DFT results

hydrogen fluoride (space group Cmc2₁, No. 36) | r2SCAN+rVV10 | ΔEf: -1.7 eV per atom
Bi₂SnZnCs₄Te₂ (space group C2, No. 5) | HSE06 | calculated minimum vertical gap between the valence and conduction bands: 1.33 eV | calculated Eg (with SOC): 1.06 eV | density ρ: 4.86 g/cm³ | energy relative to competing phases: 71 meV/atom
Mn₆TeO₁₂ (space group R-3, No. 148) | HSE06 | average volume per atom: 11 Å3/atom
TaMg₃N₃F (space group Pm-3m, No. 221) | r2SCAN, for the best-conducting or the mean polarisation | lowest plasmon energy ħω_p (highest-conductivity or averaged polarization): 2.22 eV
Ir₂TiB₂ (space group C2/m, No. 12), no spin | r²SCAN | ΔEf: -0.5 eV per atom
TiZnCu₂Te₄ (space group P-42m, No. 111) | HSE06 | calculated minimum vertical gap between the valence and conduction bands: 2.00 eV
AlWGe (space group C2/c, No. 15) | r²SCAN | net spin moment: 0.0 μ_B/atom
NiSi3P4 (space group I-42m) | r2SCAN with the gap of HSE06, with independent particles | film extinction coefficient at 365 nm: 2.86 | index of refraction of the film at 365 nm: 3.66
Rh₃LaSiB (space group P-6m2, No. 187) | LDA | average volume per atom: 15 Å3/atom
BaTeF (space group P4/nmm, No. 129) | r²SCAN | polarization-dependent reflectance difference (633 nm): 80 points | mean imaginary relative permittivity ε″ due to interband transitions in the 800–2500 nm range: 0.1 | volume-normalized absorption cross-section of a small spherical particle in water, averaged over λ = 700–1350 nm: 1.0 μm² per μm³ | volume-normalized absorption cross-section of a small spherical particle in water, averaged over λ = 400–700 nm: 58.7 μm² per μm³
Zn2Pt3O8 (space group R3m) | DD-r2SCANH with spin-orbit coupling | excess of the smallest direct bandgap over the fundamental bandgap at the DD-r2SCANH level: 0.01 eV
Ti₂La₂O₅S₂ (space group I4/mmm, No. 139) | HSE06 | calculated minimum vertical gap between the valence and conduction bands: 2.07 eV | calculated Eg (with SOC): 1.99 eV
LiMnIr6 (space group Fm-3m) | r²SCAN | average volume per atom: 14 Å3/atom
GaNaK₂Sb₂ (space group Ibam, No. 72) | r2SCAN+rVV10 | average volume per atom: 32 Å3/atom
MoLa₂O₆ (space group I4₁/acd, No. 142), (116) facet | r²SCAN | surface formation energy: 0.6 J/m²
BeZnTe₂ (space group Pna2₁, No. 33), (320) facet | r²SCAN | surface formation energy: 0.3 J/m²